Computed values

1. (010)-oriented CuAu4Pd3 surface in C2/m, No. 12, slab thickness = 10.0 Å: PBEsol surface energy 1.6 J/m²
2. In2CuLa in Cmcm, No. 63: PET-OMat-S (machine-learned potential) formation energy -0.4 eV per atom